According to DFT (PBEsol), BaTa₄O₆ (P4/mmm) has an average volume per atom of 13 Å^3/atom.
At the DFT (r2SCAN) level, Ni substituting for Ag in Au6Ag (P4/mmm) (1 in 4) shows a substitutional energy of 0.6 eV.